First-principles data

| Formula | System | Functional | Remark | Most stable defect charge state with the Fermi energy at the valence-band maximum of GaN [e] | Most stable defect charge when the Fermi energy is at the bottom of the GaN conduction band [e] |
|---|---|---|---|---|---|
| Mg_Ga defect near the interface of SiO<sub>2</sub> with the polar faces of GaN | distance from interface 1 3.5 Å, within GaN, (0001) Ga-face in contact with SiO<sub>2</sub> | HISS | one site in one model; shallow levels aren't counted | 0.00 | -1 |